compound, system, theory, remark, result
W_Ga accompanied by added F near the interface of an a-SiO2 layer on a-InGaZnO4 (model #2), 2.5 angstroms inside the InGaZnO4 (amorphous) from interface 1, HSE06, one site in one model; the glass itself may hold the carrier; includes a wider rearrangement of the stack; this method missed its lab check, "ε(+2/+1) − E_VBM, a-InGaZnO4 2.60 eV"
V_O with added N near the a-Al2O3/a-InGaZnO4 interface, 0.2 angstroms inside the InGaZnO4 (amorphous) from interface 1, HISS, one site in one model; a metastable level in HSE06; the same calculation in HSE06 missed its lab check, "ε(+1/0) − E_VBM, a-InGaZnO4 2.41 eV"